When Al substituting for Si at the (011) twin boundary in C54 TiSi2 (one solute atom per 1.13 nm², with a the shortest axis and c the longest) is calculated with GGA-PBEsol (remark: not checked against measurements), the ΔE_seg for the lowest-energy segregation site, bulk TiSi2 substitutional reference (negative = attractive) is 0.00 eV.

We ran r²SCAN on Si substituting for Ti at the coincidence interface of C54 TiSi2(001) with Si-terminated 3C-SiC(111) (substituting for Ti 3.4 Å from the interface plane, one antisite atom per 0.59 nm², matched at 3:7 surface cells, rotated by 10.7°, SiC strained by 1.6% and 1%, with a the shortest axis and c the longest) (remark: not checked against measurements; an idealized interface, with no sites tried inside the SiC) and found that its bulk-to-segregation-site energy difference for the solute, substitutional in bulk TiSi2 as reference (negative = exothermic segregation) is -1.32 eV.

We ran r²SCAN on S substituting for Si at the metastable form of the coincidence interface of C54 TiSi2(001) with N-terminated TiN(111) (substituting on the most compressed Si site, one solute atom per 1.38 nm², matched at 7:19 surface cells, rotated by 4.2°, TiN strained by -3.1% and -3.6%, with a the shortest axis and c the longest) (remark: not checked against measurements; an idealized interface, with no sites tried inside the TiN; the clean interface may be only metastable; the solute relaxes over 1 Å off that site) and found that its bulk-to-segregation-site energy difference for the solute, substitutional in bulk TiSi2 as reference (negative = exothermic segregation) is 0.87 eV.

When As substituting for Si at the coincidence interface of C54 TiSi2(001) with Ru(0001) (substituting on the most open Si site, one solute atom per 0.79 nm², matched at 1:3 surface cells, rotated by 29.9°, Ru strained by 2% and 1.4%, with a the shortest axis and c the longest) is calculated with r²SCAN (remark: not checked against measurements; an idealized interface, with no sites tried inside the Ru), the bulk-to-segregation-site energy difference for the solute, substitutional in bulk TiSi2 as reference (negative = exothermic segregation) is -0.07 eV.